DFT results

PBEsol+SOC gives a sheet of HfTaS₂Te₂ (+0.5% biaxial strain in its plane) an electronic DOS in a window of about ±0.2 eV centered on the Fermi energy of 0.520 states/eV per atom.

SCAN predicts that TaMoS₂Se₂ [P3m1] (at 6 GPa) has an electronic DOS in a window of about ±0.2 eV centered on the Fermi energy of 0.433 states/eV per atom.